Calculated properties

At the HSE level, a Sn vacancy defect (VSn) in orthorhombic ZnSn2O5 (space group Cmcm) shows a charge-state transition level (1+/0) referenced to the VBM of 0.68 eV, a charge-state transition level (1+/0) under the CBM of 2.06 eV, a charge-state transition level (0/1−) referenced to the VBM of 1.98 eV, a charge-state transition level (0/1−) under the CBM of 0.76 eV, a charge-state transition level (3−/4−) referenced to the VBM of 2.64 eV and a charge-state transition level (3−/4−) under the CBM of 0.10 eV.
At the HSE level, a substitutional Er impurity at the Ba site (ErBa) in tetragonal Ba2ZnF6 (space group I4/mmm) (remark: 4f levels left out) shows a charge-state transition level (1+/1−) referenced to the VBM of 5.44 eV and a charge-state transition level (1+/1−) under the CBM of 1.90 eV.
At the HSE level, a substitutional B impurity at the N site (BN) in α-Si3N4 (space group P31c) (site at 0 0 0.29, multiplicity 2, Wyckoff letter a) shows a charge-state transition level (1+/0) referenced to the VBM of 0.53 eV, a charge-state transition level (1+/0) under the CBM of 5.60 eV, a charge-state transition level (0/1−) referenced to the VBM of 4.03 eV, a charge-state transition level (0/1−) under the CBM of 2.10 eV, a charge-state transition level (1−/2−) referenced to the VBM of 4.88 eV and a charge-state transition level (1−/2−) under the CBM of 1.26 eV.
At the HSE level, monoclinic Ni(H2PO4)2·2H2O (space group P2_1/c) shows a theoretical 1L band gap of 6.13 eV.
At the r²SCAN level, the rock-salt ScSe (1 1 0) surface (ScSe-terminated, with ScSe beneath) shows an E_surf of 0.89 J m-2.
According to r²SCAN, Ba/Ti site exchange in orthorhombic perovskite BaTiO3 (charge: 0) (remark: ends as another defect, in which an exchanged atom lies far from the site that it was given) has a site-exchange energy for two neighboring atoms of 5.69 eV.
According to HSE, the tetragonal SrTiO3 (1 0 1) surface (terminated by half a plane of SrO3, with Ti, SrO3 and Ti beneath, from the bulk band edges) has a CBM depth below vacuum of 3.52 eV. When SrTiO3 (perovskite, Pm-3m) is measured, the electron affinity is 4.1 eV.
According to r²SCAN, the (10-10) surface of CoNb4S8 (space group P63/mmc) (ending in 2 Nb over 4 S) has an E_vac − EF of 4.21 eV.
According to r2SCAN with HSE06 band edges, H in an interstitial position (H_i) in monoclinic BaBiBS4 (space group C2/m) (at the chemical potential limit most favorable to the defect) has a defect formation energy with EF halfway between the VBM and CBM of 0.80 eV.
At the r2SCAN with HSE06 band edges level, a substitutional Si impurity at the Al site (SiAl) in monoclinic GaAl2N3 (space group Cm) (2a site, fractional coordinates 0.67, 0, 0.33, growth limit where the defect forms most readily) shows a formation energy (charge +1, Fermi level at VBM) of -2.58 eV and a formation energy (charge 0, Fermi level at VBM) of 2.05 eV.
At the r²SCAN level, Pt in dilute solid solution in orthorhombic La2Rh3Au4 (space group Fmmm) (remark: it replaces Rh; with a chemical potential of -0.08 eV for the replaced atom) shows an enthalpy of solution from the pure element of -0.81 eV.
According to r²SCAN, the tetragonal LaPt2Si2 (0 0 1) surface (space group P4/nmm) (terminated by half a plane of La, with Pt beneath and, on the other side, terminated by half a plane of La, with Si beneath) has a mean surface excess energy per unit area of 1.63 J m-2 and a directionally averaged mean tensile surface stress f of 0.6 N/m.
At the r²SCAN level, the γ-Cu3Sn (1 1 1) surface (space group Fm-3m) (terminated by half a plane of Cu, with Cu and Sn beneath) shows an E_surf of 0.99 J m-2.
At the r2SCAN+U level, the (20-1) surface of Co3AsO8 (space group C2/m) (ending in half a plane of Co over 4 O, from the bulk band edges) shows an ionisation energy of 5.78 eV.
According to r²SCAN, the rhombohedral Y6SbO12 (0001) surface (space group R-3) (terminated by 3 O, with 3 O and 3 Y beneath) has an E_surf of 0.95 J m-2.
At the r2SCAN with HSE06 band edges level, a Rh-on-Sb antisite (RhSb) in orthorhombic RhSbS3 (space group Pnma) (at the chemical potential limit most favorable to the defect) shows a defect formation energy with EF halfway between the VBM and CBM of 1.26 eV.